DFT results

| formula | system | theory | remark | result |
|---|---|---|---|---|
| a-SiO2-coated a-InGaZnO4 | O atom (bonded to 1 H at 0.98 Å, 2 Zn at 2.04 to 2.06 Å and 1 In at 2.22 Å; bonded to the added H; 5.1 Å into the amorphous InGaZnO4 from the other interface) at an O vacancy with added 2 H (charge +4; 6.0 Å into the amorphous InGaZnO4 from the interface) in a stack | HSE06 ΔSCF | atoms' shifts narrowly missed their lab check; one small model of the interface; includes a wider rearrangement of the stack; an unsure alignment; the passivant doesn't stay bonded at the defect | O 1s core-level shift with respect to the mean binding energy in the interior of a-InGaZnO4 without the defect 1.78 eV |
| hydroxylated rutile SnO2(110), with 4.7 terminal OH and 4.7 bridging OH per nm² | O atom (in CH3O3S; bonded to S; accepting an H bond from O; one of 2 alike) of the adsorbed product of the step OH* + MeSO3H → O3SMe* + H2O, coverage 0.78 per nm² | r2SCAN ΔSCF on r2SCAN+rVV10 geometries | not checked against measurements; the product may have lower forms | core-level shift (CLS) of O 1s with respect to O bound to S in the free methanesulfonic acid molecule -1.41 eV; initial-state part of the O 1s shift (relative to O bonded to S in gaseous MeSO3H) -0.13 eV; final-state (screening) part of the O 1s shift (relative to O bonded to S in gaseous MeSO3H) -1.28 eV |